First-principles data

r²SCAN run on tungsten impurity at the (10-11)[1-210] symmetric tilt boundary in hexagonal close-packed ruthenium, one solute atom per 0.66 nm² (remark: this method missed its lab check) finished: minimum segregation energy over all sites, relative to a substitutional site in bulk Ru (negative if bound) = -0.21 eV